formula & system & functional & remark & ¹¹⁵In quadrupole coupling C_Q (eQV_zz/h) [MHz] \\
\hline
amorphous InZnO_x (In/Zn = 2/1) & In atom (bonded to 5 O; 2.55 Å from the defect) at interstitial H (charge -1; as a hydroxyl; nearest metals In at 2.4 Å, In at 2.5 Å, Zn at 2.6 Å, In at 2.7 Å and In at 2.8 Å) & LAK on r²SCAN geometries & such values missed their lab check, which had only other elements; a learned potential made the glass; it may ionize in a larger cell; metals trap two of the electrons, and in HSE06 such forms are almost never as stable as charge +1; includes a lasting rearrangement of the glass & 97 \\